First-principles data

α-Hf(HPO₄)₂·H₂O by r²SCAN+rVV10 → average on-site IFC (Hf) 423 N/m, average on-site IFC (H) 259 N/m, average on-site IFC (P) 1050 N/m, average on-site IFC (O) 421 N/m
tetragonal molybdenum iron boride (P4/mbm) by r²SCAN → average on-site IFC (Mo) 304 N/m, average on-site IFC (Fe) 202 N/m, average on-site IFC (B) 201 N/m
colquiriite-type LiCaCrF₆ by r²SCAN+U → average on-site IFC (Li) 57 N/m, average on-site IFC (Ca) 141 N/m, average on-site IFC (Cr) 481 N/m, average on-site IFC (F) 125 N/m
orthorhombic SrAg₂GeS₄ (I222) by r²SCAN → average on-site IFC (Ag) 53 N/m, average on-site IFC (Sr) 43 N/m, average on-site IFC (Ge) 261 N/m, average on-site IFC (S) 122 N/m
Li4Be3(AsO4)3Cl (P-43n) by r²SCAN → average on-site IFC (Li) 62 N/m, average on-site IFC (Be) 260 N/m, average on-site IFC (As) 847 N/m, average on-site IFC (O) 312 N/m, average on-site IFC (Cl) 42 N/m
triclinic AgGeF₆ (P1̄) by r²SCAN → average on-site IFC (Ag) 195 N/m, average on-site IFC (Ge) 558 N/m, average on-site IFC (F) 153 N/m
6H-zinc selenide by r²SCAN → average on-site IFC (Zn) 99 N/m, average on-site IFC (Se) 140 N/m
monoclinic SrMnOSe (P2₁/m) by r²SCAN → average on-site IFC (Sr) 107 N/m, average on-site IFC (Mn) 147 N/m, average on-site IFC (O) 159 N/m, average on-site IFC (Se) 89 N/m
monoclinic calcium tellurite (P2₁) by r²SCAN → average on-site IFC (Ca) 122 N/m, average on-site IFC (Te) 531 N/m, average on-site IFC (O) 209 N/m
orthorhombic BaCaZnP₂ (Cmc2₁) by r²SCAN+rVV10 → average on-site IFC (Ba) 73 N/m, average on-site IFC (Ca) 71 N/m, average on-site IFC (Zn) 102 N/m, average on-site IFC (P) 105 N/m
rhombohedral aluminum carbide by r²SCAN → average on-site IFC (Al) 257 N/m, average on-site IFC (C) 298 N/m
alpha-SrSiO3 (C2/c) by r²SCAN → average on-site IFC (Sr) 116 N/m, average on-site IFC (Si) 759 N/m, average on-site IFC (O) 306 N/m
orthorhombic TbWB₄ (Pbam) by r²SCAN → average on-site IFC (Tb) 212 N/m, average on-site IFC (W) 422 N/m, average on-site IFC (B) 252 N/m
monoclinic calcium hydroxide (P2₁/c) by r²SCAN → average on-site IFC (Ca) 138 N/m, average on-site IFC (O) 334 N/m, average on-site IFC (H) 268 N/m
orthorhombic Li₆Sr₃Ta₂O₁₁ (Pmma) by r²SCAN → average on-site IFC (Li) 73 N/m, average on-site IFC (Sr) 142 N/m, average on-site IFC (Ta) 581 N/m, average on-site IFC (O) 191 N/m
orthorhombic MnHfSb₂O₈ (Cmmm) by r²SCAN+U → average on-site IFC (Mn) 152 N/m, average on-site IFC (Hf) 361 N/m, average on-site IFC (Sb) 542 N/m, average on-site IFC (O) 226 N/m
monoclinic TlVO₂(SO₄)·3H₂O (P2₁) by r²SCAN → average on-site IFC (Tl) 30 N/m, average on-site IFC (V) 653 N/m, average on-site IFC (H) 262 N/m, average on-site IFC (S) 1196 N/m, average on-site IFC (O) 408 N/m
tetragonal dysprosium chromate (I4₁22) by r²SCAN+U → average on-site IFC (Dy) 207 N/m, average on-site IFC (Cr) 734 N/m, average on-site IFC (O) 233 N/m
HfNi5 (F-43m) by r²SCAN → average on-site IFC (Hf) 153 N/m, average on-site IFC (Ni) 167 N/m
orthorhombic Ca₅Al₂Si₂N₈ (Pbcn) by r²SCAN → average on-site IFC (Ca) 125 N/m, average on-site IFC (Al) 360 N/m, average on-site IFC (Si) 543 N/m, average on-site IFC (N) 275 N/m
rhombohedral HgInAsSe (R3m) by r²SCAN+rVV10 → average on-site IFC (Hg) 67 N/m, average on-site IFC (In) 132 N/m, average on-site IFC (As) 156 N/m, average on-site IFC (Se) 105 N/m
orthorhombic Ca₄(CN₂)N₂ (Pnma) by r²SCAN → average on-site IFC (Ca) 127 N/m, average on-site IFC (C) 828 N/m, average on-site IFC (N) 291 N/m
monoclinic Sr₂Pd₂In (C2/c) by r²SCAN → average on-site IFC (Sr) 57 N/m, average on-site IFC (Pd) 63 N/m, average on-site IFC (In) 89 N/m
DyCo(CN)6·4H2O (Cmcm) by r²SCAN+rVV10 → average on-site IFC (Dy) 254 N/m, average on-site IFC (Co) 625 N/m, average on-site IFC (C) 758 N/m, average on-site IFC (O) 580 N/m, average on-site IFC (N) 665 N/m, average on-site IFC (H) 273 N/m